At the HSE06 ΔSCF on r2SCAN+rVV10 geometries level, a surface Hf atom (bonded to 6 O, and to S of the adsorbate; 1.6 Å below the adsorbate-free surface's top heavy atom) beside reacted COS (turned into CHO2S (with OH from the slab, on Hf)) on hydroxylated monoclinic HfO2 (-111) facet with 2.3 terminal OH and 2.3 μ-OH groups per nm² (coverage 0.76 per nm²) (remark: its lab check passed, but had no case like this; its calibration, in a metal, may not carry over; other products may be lower; less sure for a transition metal in a compound) shows a binding energy E_b of the hafnium 4f7/2 level with respect to the vacuum level of the surface without adsorbates (calibrated to one measured line) of 21.50 eV.